DFT results

| formula | symmetry | case | method | remark | result |
|---|---|---|---|---|---|
| sapphire (Al$_2$O$_3$) | - | complex formed by interstitial Cu and substitutional Mg on the Al site, charge -1, spin 1/2, about C3 symmetry, nucleus: Cu with 2 Al at 2.12 to 2.35 Å and 6 O at 2.14 to 2.18 Å, part of the defect, 2.12 Å from the atom with the most spin | r²SCAN on HSE06 geometries | this charge is never the stable one | spin-up minus spin-down electron count in the atom's Voronoi cell 0.219 electrons |
| interstitial Rh atom in sp²-bonded a-BN | - | defect charge +1, energetically preferred site of each cell, arithmetic mean over cells | DFT (r2SCAN) | this method missed its lab check; the glass is a bond-switching model; the guest binds to a flaw of the glass in some cells | first-neighbour distance of the Rh atom 2.03 Å |
| amorphous In-Ga oxide (In:Ga = 1:2) | - | O atom (bonded to 1 In and 2 Ga; 3.61 Å from the defect) (the lower in coupling of 2 such) at an O vacancy with one H 2.7 Å away (charge -1; as H on metal; the missing O was bonded to 1 In and 2 Ga; the metals nearest to the vacant site are Ga at 0.8 Å, In at 2.3 Å, Ga at 2.8 Å, Ga at 3.2 Å and Ga at 3.5 Å) | HSE06 on r²SCAN geometries | such values missed their lab check; a learned potential made the glass; metals trap two of the electrons, and in HSE06 such forms are almost never as stable as charge +1 | ¹⁷O QCC (C_Q) -2.18 MHz |
| hydroxylated monoclinic HfO$_2$($\bar{1}$11) slab carrying 2.3 bridging and 2.3 terminal OH groups per square nanometer | - | loss peak (mostly the O-H stretch of hydrogen-bonded OH bonded to two Hf) in the infrared difference spectrum (after less before, reacting groups only, field normal to the surface, 20 cm-1 line width) of the step O-H* + MoOCl4 → O-MoOCl3* + HCl, 1.3 nm² surface cell | r²SCAN+rVV10 | such values missed their lab check in r2SCAN+rVV10; other bonds also changed, which the equation doesn't show; the product may have lower forms | harm. freq. 3110 cm^-1 |
| wurtzite ZnO | P63mc | Cu on Zn's site next to a vacancy of O, charge 0, spin 1/2, about Cs symmetry, nucleus: Zn with 4 O at 1.96 to 2.00 Å, 3.22 Å from the atom with the most spin, mean of 2 alike | hybrid DFT (HSE06) | this charge is never the stable one | ⁶⁷Zn electric quadrupole coupling e²qQ/h -4.49 MHz; η 0.46; spin-up minus spin-down electron count in the atom's Voronoi cell 0.001 electrons; integrated d spin density inside the atomic PAW sphere 0.001 electrons |
| ruthenium substituted on an W site at the coincidence interface of tetragonal WSi$_2$(110) with Si-terminated 3C-polytype SiC(111) | - | Γ = 1/0.71 atoms/nm², 4:9 interface supercell, twisted by 0.2°, SiC lattice strained -1.7% and -2.5% | DFT (r2SCAN) | not checked against measurements; an idealized interface, with no sites tried inside the SiC | E$_{seg}$,FS (substitutional site in bulk WSi$_2$, solute on the WSi$_2$ fracture surface, negative if favourable) -2.23 eV |
| clean Si(001)-(2×1) terminated by a layer of P | - | neutral Sb atom on Si's site, cell area 2.36 nm² | r²SCAN+rVV10 | a carrier lies partly on the slab's underside; includes a rearrangement of the surface | mean length of the Sb atom's bonds to the host (in the third atomic layer (under a dimer row)) 2.52 Å |
| GaN | F-43m | in tension along [111], other stresses relaxed | HSE06 on r²SCAN geometries | the same calculation in r2SCAN missed its lab check | ideal tensile strength estimated at the r2SCAN peak strain 35.0 GPa |
| Sb 5-atom cluster supported on TiN(111) with a complete F layer occupying the next layer of N sites | - | lowest-energy isomer identified, without surface reaction | DFT-PBEsol | the same calculation in r2SCAN+rVV10 missed its lab check; rests on an intact structure that is metastable against reacting with the surface; an idealized termination | cluster binding energy per atom vs. separated adatoms on the surface (positive = bound) 2.46 eV; single-atom removal energy, referenced to an isolated adatom on the surface 1.80 eV |
| Zr at the coincidence interface of Ru(0001) with Ti-terminated TiN(111) | - | one solute atom per 1.01 nm², matched at 16:13 surface cells, rotated by 13.9°, TiN strained by 0.3% and 0.3% | RPBE | not checked against measurements; an idealized interface, with no sites tried inside the TiN | min E$_{seg}$ vs. substitutional solute in bulk Ru (E$_{seg}$ < 0: segregation favored) -0.29 eV |
| near-interface H interstitial in Si$_3$N$_4$/Si(111) | - | depth of 0.6 Å in amorphous Si$_3$N$_4$ from interface 1, 1 N neighbor(s) in charge state +1, 1 Si neighbor(s) in charge state -1 | hybrid DFT (HSE06) | one site in one model; its rebonding leaves an atom further out short of a bond; this method missed its lab check | effective correlation energy U_eff at charge state 0 -1.00 eV |
| hexagonal La$_2$O$_3$ | - | complex formed by substitutional Zr on the La site and substitutional F on the O site, charge +1, spin 1/2, on the O site with 6 La at a mean 2.73 Å, about C1 symmetry, nucleus: La with 6 O at 2.32 to 2.66 Å and 1 F at 2.76 Å, 4.08 Å from the atom with the most spin | PBEsol on HSE06 geometries | hardly checked against measurements for such a metal; the isotropic part lacks core polarization | isotropic HFCC for lanthanum-139 13.4 MHz; anisotropic HF constant b of ¹³⁹La (defined by A∥ = a + 2b) 0.81 MHz |